DFT (r2SCAN) gives Zn2Be2Te3Se in Pm an average nearest-neighbor distance around Te (CN = 4) of 2.533 angstrom and an average nearest-neighbor distance around Se (CN = 4) of 2.417 angstrom. DFT (r2SCAN) gives Cu2MgSiS2TeSe in P1 an average nearest-neighbor distance around Te (CN = 4) of 2.603 angstrom. DFT (r2SCAN) predicts that Zn2CdMgTe2Se2 in C2 has an average nearest-neighbor distance around Te (CN = 4) of 2.722 angstrom and an average nearest-neighbor distance around Se (CN = 4) of 2.552 angstrom. DFT (r2SCAN) gives Al2Ag2TeSe3 in C2 an average nearest-neighbor distance around Te (CN = 4) of 2.691 angstrom and an average nearest-neighbor distance around Se (CN = 4) of 2.543 angstrom. DFT (r2SCAN) gives CdMgTeS in Pm an average nearest-neighbor distance around Te (CN = 4) of 2.828 angstrom and an average nearest-neighbor distance around S (CN = 4) of 2.544 angstrom. hybrid DFT (HSE06) gives CdCu2SiSTe3 in Cm an average nearest-neighbor distance around Te (CN = 4) of 2.645 angstrom. DFT (r2SCAN) gives Mg2Cd2STe2Se in Amm2 an average nearest-neighbor distance around Te (CN = 4) of 2.785 angstrom. DFT (r2SCAN) gives Hg3Cd3Se2Te3S in Cm an average nearest-neighbor distance around Te (CN = 4) of 2.817 angstrom and an average nearest-neighbor distance around S (CN = 4) of 2.615 angstrom. r²SCAN+D3(BJ) predicts that NbTeSe4 in C2/c has an average nearest-neighbor distance around Te (CN = 4) of 2.740 angstrom and an average nearest-neighbor distance around Nb (CN = 4) of 2.593 angstrom. DFT (r2SCAN) gives Mg3BeSeTe3 in Cm an average nearest-neighbor distance around Te (CN = 4) of 2.711 angstrom. DFT (PBEsol) gives Ge2SnTe3S in Cm an average nearest-neighbor distance around Te (CN = 4) of 2.951 angstrom and an average nearest-neighbor distance around S (CN = 4) of 2.586 angstrom. DFT (r2SCAN) gives Zn2CdMgTeSe3 in Cm an average nearest-neighbor distance around Te (CN = 4) of 2.701 angstrom and an average nearest-neighbor distance around Se (CN = 4) of 2.549 angstrom. hybrid DFT (HSE06) predicts that Zn2BeSeTeS in Cm has an average nearest-neighbor distance around Te (CN = 4) of 2.561 angstrom and an average nearest-neighbor distance around S (CN = 4) of 2.320 angstrom. DFT (r2SCAN) gives Ga2CuAuTe2Se2 in C2 an average nearest-neighbor distance around Te (CN = 4) of 2.636 angstrom and an average nearest-neighbor distance around Se (CN = 4) of 2.493 angstrom. DFT (PBEsol) gives PbHg2MgTe2S2 in C2 an average nearest-neighbor distance around Te (CN = 4) of 2.870 angstrom and an average nearest-neighbor distance around S (CN = 4) of 2.610 angstrom. DFT (PBEsol) gives Ge2SnTeS3 in Cm an average nearest-neighbor distance around Te (CN = 4) of 2.953 angstrom and an average nearest-neighbor distance around S (CN = 4) of 2.622 angstrom.